Computed values

[PBE0-D3(BJ)//ωB97X-D3(BJ)] HfCl + Br channel of gas-phase HfClBr dissociation (remark: not checked against measurements): BDE(0 K) = 4.59 eV
[CCSD(T)//ωB97X-D3(BJ)] bond scission in a free Ir(CO)(PH3) molecule to form Ir(PH3) and CO (remark: not checked against measurements): BDE(0 K) = 2.29 eV